{"compound": "NbSe2(0001)/Cu(111) interface", "method": "r2SCAN+rVV10", "work of separation [J/m²]": 1.51, "shortest distance across [Å]": 2.36, "contact potential [eV]": 0.831}